Calculated properties

At the PBEsol ΔSCF on r2SCAN+rVV10 geometries level, a surface Hf atom (bonded to 6 O, and to Cl of the adsorbate; 1.1 Å below the adsorbate-free surface's top heavy atom; one of 2 alike) beside intact adsorbed Si2Cl6 on bare monoclinic HfO2(001) (coverage 0.95 per nm²) (remark: its lab check passed, but had no case like this; the surface is metastable, as it has a lower form; its calibration, in a metal, may not carry over; at best metastable, as a reacted form is lower; less sure for a transition metal in a compound) shows a core-level Hf 4f7/2 binding energy (from the vacuum level of the adsorbate-free surface, calibrated to one measured line) of 21.97 eV.